Simulation summary

According to SCAN, Au₅Sr (P6/mmm) (in the SrPt₅ lattice) has a DOS within ~0.2 eV of EF of 0.357 states/eV per atom. According to DFT-HSE06, hexagonal divanadium nitride (remark: without LO-TO splitting) has a top zone-centre optical mode of 699 cm⁻¹. According to r2SCAN+D4, Ga₂STe₂ (Cc) has a hole effective mass (harmonic mean over directions) of 0.462 m_0. According to PET-OMAD-S (machine-learned potential), tantalum diarsenide (TaAs₂) (P4/nmm) has a cell volume per atom of 17.3 Å3/atom. At the DFT-PBEsol level, lanthanum yttriate (LaYO₃) (P2₁/m) shows a crystallographic density Dx of 6.290 g/cm³, a mean nearest-neighbor separation of 2.273 Å, a lattice constant a of 5.858 Å, a b lattice parameter of 3.757 Å, a length of lattice vector c of 6.618 Å and an angle between the a and c axes of the conventional cell of 90.66 °. At the DFT-r2SCAN level, CaBa₃S₄ (P4/mmm) (in the Ba₃CaSe₄ lattice) shows a mean nearest-neighbor separation of 3.100 Å and a S-site bond length averaged over the 6 nearest neighbours of 3.253 Å. According to r2SCAN+rVV10, Fe₃VZr₂ (R-3m) (under an applied pressure of 12 GPa) (remark: doubtful) has a total magnetic moment per atom of 0.59 μB per atom. According to DFT-PBEsol, CsKNa2Te2 (P-3m1) has a static dielectric constant κ of 9.4. According to DFT (LDA), AlGa₄N₅ (I-4) has a hole effective mass (harmonic mean over directions) of 0.458 m_0. According to DFT (LDA), Sr4SSe3 (P4/mmm) has a c13 of 16.24 GPa, a c33 of 123.7 GPa, a c44 of 22.96 GPa, an isotropic Poisson ratio (VRH) of 0.241, a speed of sound (longitudinal, polycrystalline) of 4.563 km/s and a speed of sound (shear waves, polycrystal) of 2.666 km/s. At the DFT-r2SCAN level, SnLa₄Ge₃ (Cm) (-1% equibiaxial strain in (010)) shows a lattice constant a of 9.312 Å, a b lattice parameter of 8.470 Å, a length of lattice vector c of 6.153 Å, a crystallographic density Dx of 6.599 g/cm³, a mean nearest-neighbor separation of 2.967 Å and a minimum distance from Sn to its nearest neighbors of 2.855 Å. At the DFT-HSE06 level, MoVW₂ (Fm-3m) shows a cell volume per atom of 15.0 Å3/atom.